Calculated properties

* orthorhombic indium tungsten nitride (In3WN5) [Pnma]: r2SCAN average volume per atom 14.0 Å^3/atom
* hexagonal intermetallic Sc4Mg3Ag3 [P63/mmc]: r2SCAN average volume per atom 21.2 Å^3/atom
* triclinic VMoS4F [P1]: r2SCAN+rVV10 average volume per atom 17.8 Å^3/atom
* BeB3N4 [P-43m]: r2SCAN average volume per atom 6.2 Å^3/atom